r²SCAN with semicore states run on amorphous InGaZnO4 with a low mass density of 5.24 g cm⁻³, O atom (bonded to 1 In and 3 Zn at 1.92 to 2.07 Å), defect-free, quenched sample 3 (remark: such values missed their lab check; a learned potential made the glass) finished: ¹⁷O quadrupole coupling C_Q (eQV_zz/h) = 1.53 MHz
transition-state theory on r²SCAN+rVV10 run on amorphous SiO2 surface bearing 4.1 OH groups per nm², ZrCl4 adsorbed on a full inhibitor layer of (dimethylamino)trimethylsilane (bound by SiMe3(NMe2) + H* → SiC3H9* + C2H7N; 2.8 per nm²), less one molecule per cell,, 1.45 nm² cell (remark: not checked against measurements; one patch of a glass that a learned potential made; the slab has a lower form; with estimated vibrations) finished: Arrhenius E_des for intact molecular desorption at 250 °C = 0.95 eV, log10 of the prefactor of molecular desorption in s⁻¹ at 250 °C = 17.4, log10 k_des (k_des in s⁻¹) for desorption of the intact molecule at 150 °C = 6.1, log10 k_des (k_des in s⁻¹) for desorption of the intact molecule at 250 °C = 8.3, log10 k_des (k_des in s⁻¹) for desorption of the intact molecule at 350 °C = 9.7